First-principles data

DD-PBE0 on HSE06 geometries run on baddeleyite (zirconium dioxide), nearest-neighbor Si_Zr–Cl_O pair, charge 0, spin 1/2, on the O site with 3 Zr at a mean 2.09 Å, about C1 symmetry, nucleus: Zr with 7 O at 2.05 to 2.32 Å, 5.65 Å from the atom with the most spin (remark: not checked against measurements; this charge is never the stable one) finished: e²qQ/h (⁹¹Zr) = -26.0 MHz
PBEsol on HSE06 geometries run on HZO (HfZrO4) in Pc, no. 7, Pt_Hf, polar orthorhombic phase, Hf and Zr in alternate (001) planes, charge -3, spin 1/2, about C1 symmetry, nucleus: Zr with 7 O at 2.07 to 2.32 Å, 3.9 Å from the atom with the most spin (remark: not checked against measurements; this charge is never the stable one; the sign means little, as η is near 1) finished: e²qQ/h (⁹¹Zr) = 23.3 MHz